Computed values

GGA-PBEsol run on FeMnNiPt (P4mm) finished: lowest Γ-point phonon frequency excluding acoustic modes (imaginary reported as negative) = 107.5 1/cm
GGA-PBEsol run on GeHf4O16Si2Sn (P-4m2), neutral V_{O} (site 2 of 4), 24 atoms per supercell, pure elements as reference (remark: doubtful) finished: formation enthalpy = 3.58 eV